TlMo3Te3 [#176] | a learned potential, Reuss's bound at 300 K, on a structure that the potential relaxed and DFT didn't | bulk modulus in the Reuss approximation at 300 K computed with a machine-learned force field: 34 GPa
Hf6OsSb2 [#189] | PET-MAD, Reuss's bound at 300 K (on a structure that the potential relaxed and DFT didn't) | bulk modulus in the Reuss approximation at 300 K computed with a machine-learned force field: 116 GPa
rutile MnO2 | a learned potential, Reuss's bound at 300 K, on a structure that the potential relaxed and DFT didn't | bulk modulus in the Reuss approximation at 300 K computed with a machine-learned force field: 230.4 GPa; vs measured: bulk modulus = 260 GPa (pyrolusite, isothermal)
Y4Pd3 [#220] | a learned potential, Reuss's bound at 300 K, on a structure that the potential relaxed and DFT didn't | bulk modulus in the Reuss approximation at 300 K computed with a machine-learned force field: 74.3 GPa
Zr5Os3N [#193] | a learned potential, Reuss's bound at 300 K, on a structure that the potential relaxed and DFT didn't | bulk modulus in the Reuss approximation at 300 K computed with a machine-learned force field: 190.2 GPa
KHgP [P63/mmc] | a learned potential, Reuss's bound at 300 K, on a structure that the potential relaxed and DFT didn't | bulk modulus in the Reuss approximation at 300 K computed with a machine-learned force field: 28.4 GPa
LaZnPO [P4/nmm] | PET-MAD, Reuss's bound at 300 K (on a structure that the potential relaxed and DFT didn't) | bulk modulus in the Reuss approximation at 300 K computed with a machine-learned force field: 73 GPa
PrMgCu2 [#194] | a learned potential, Reuss's bound at 300 K, on a structure that the potential relaxed and DFT didn't | bulk modulus in the Reuss approximation at 300 K computed with a machine-learned force field: 63.4 GPa
Dy2Cu2As [#194] | PET-OMat, Reuss's bound at 300 K, on a structure that the potential relaxed and DFT didn't | bulk modulus in the Reuss approximation at 300 K computed with a machine-learned force field: 74.8 GPa
MoZn9 [C2/m] | a learned potential, Reuss's bound at 300 K, on a structure that the potential relaxed and DFT didn't | bulk modulus in the Reuss approximation at 300 K computed with a machine-learned force field: 91.8 GPa
Mo2P3 [#194] | a learned potential, Reuss's bound at 300 K, on a structure that the potential relaxed and DFT didn't | bulk modulus in the Reuss approximation at 300 K computed with a machine-learned force field: 169 GPa
LaRhGeSi [#63] | PET-OMat, Reuss's bound at 300 K (on a structure that the potential relaxed and DFT didn't) | bulk modulus in the Reuss approximation at 300 K computed with a machine-learned force field: 92 GPa
Zr3Ti2Ir3H [#193] | a learned potential, Reuss's bound at 300 K, on a structure that the potential relaxed and DFT didn't | bulk modulus in the Reuss approximation at 300 K computed with a machine-learned force field: 178.1 GPa
NaAgTe [#129] | a learned potential, Reuss's bound at 300 K, on a structure that the potential relaxed and DFT didn't | bulk modulus in the Reuss approximation at 300 K computed with a machine-learned force field: 29.9 GPa
LiNiGa2 [#225] | a learned potential, Reuss's bound at 300 K, on a structure that the potential relaxed and DFT didn't | bulk modulus in the Reuss approximation at 300 K computed with a machine-learned force field: 88.1 GPa
Ti2WRe [Fm-3m] | PET-OMAD, Reuss's bound at 300 K (on a structure that the potential relaxed and DFT didn't) | bulk modulus in the Reuss approximation at 300 K computed with a machine-learned force field: 193 GPa
Hf2Os3Al9 [#63] | a learned potential, Reuss's bound at 300 K, on a structure that the potential relaxed and DFT didn't | bulk modulus in the Reuss approximation at 300 K computed with a machine-learned force field: 150 GPa
Ir5Zn2AlB2 [#127] | a learned potential, Reuss's bound at 300 K, on a structure that the potential relaxed and DFT didn't | bulk modulus in the Reuss approximation at 300 K computed with a machine-learned force field: 241.6 GPa
KBa2SbO [#123] | PET-OMAD, Reuss's bound at 300 K (on a structure that the potential relaxed and DFT didn't) | bulk modulus in the Reuss approximation at 300 K computed with a machine-learned force field: 15 GPa
NiCo2TeO6 [R-3] | PET-OMat, Reuss's bound at 300 K, on a structure that the potential relaxed and DFT didn't | bulk modulus in the Reuss approximation at 300 K computed with a machine-learned force field: 104.4 GPa
Zr2PN [P63/mmc] | PET-MAD, Reuss's bound at 300 K (on a structure that the potential relaxed and DFT didn't) | bulk modulus in the Reuss approximation at 300 K computed with a machine-learned force field: 152 GPa
SrRuPH [#129] | a learned potential, Reuss's bound at 300 K, on a structure that the potential relaxed and DFT didn't | bulk modulus in the Reuss approximation at 300 K computed with a machine-learned force field: 69.3 GPa
monticellite (CaMgSiO4) [Pnma] | a learned potential, Reuss's bound at 300 K, on a structure that the potential relaxed and DFT didn't | bulk modulus in the Reuss approximation at 300 K computed with a machine-learned force field: 106.1 GPa; vs measured: bulk modulus = 113 GPa (olivine, single crystal, 300 K, isothermal, K' fixed at 4, natural sample with minor Fe, high-pressure X-ray diffraction)
YRu2Si2 [I4/mmm] | PET-OMat, Reuss's bound at 300 K, on a structure that the potential relaxed and DFT didn't | bulk modulus in the Reuss approximation at 300 K computed with a machine-learned force field: 146.2 GPa